Simulation summary

Calculations on Zr at the Ti position (site 2 of 3) in tantalum titanium silicide (TaTi3Si4) (space group Pmmm, orthorhombic) (16.7% Zr substitution) with WC+SOC yield a density of states within about 0.4 eV of the Fermi level of 0.582 states/eV per atom.

Calculations on HfTaSi (space group Fmmm) with DFT (r2SCAN) yield a density of states within about 0.4 eV of the Fermi level of 0.493 states/eV per atom.

With DFT (PBE), we obtain for P at the N position (next to 3 Nb and 3 Ta) in tantalum niobium nitride (Ta2NbN3) (space group P-6m2, hexagonal) (substituted fraction x = 1/12) a density of states within about 0.4 eV of the Fermi level of 0.097 states/eV per atom.

With optB88-vdW, we obtain for a neutral vacant C site (next to 3 Hf and 2 Ta) in tantalum hafnium carbide (TaHfC2) (space group P-6m2, hexagonal) (supercell of 32 atoms) a density of states within about 0.4 eV of the Fermi level of 0.325 states/eV per atom.

Calculations on a neutral Se vacancy in Na2SeO (space group P4/mmm) (32-atom cell) with PBE+D3(BJ) (remark: doubtful: the average over energy may be far from the value at the Fermi level itself, and can even change the other way) yield a density of states within about 0.4 eV of the Fermi level of 0.498 states/eV per atom.

Calculations on Zr (space group Cmcm, orthorhombic) (at a (10-10) biaxial strain of -1.5%) with DFT (PBE) yield a density of states within about 0.4 eV of the Fermi level of 1.114 states/eV per atom.

Calculations on In6PSb5 (space group P-3m1, trigonal) with PW91 yield a density of states within about 0.4 eV of the Fermi level of 0.546 states/eV per atom.

With RPBE, we obtain for neutral interstitial N in Nb3CN2 (space group P-6m2, hexagonal) (supercell of 24 atoms) a density of states within about 0.4 eV of the Fermi level of 0.235 states/eV per atom.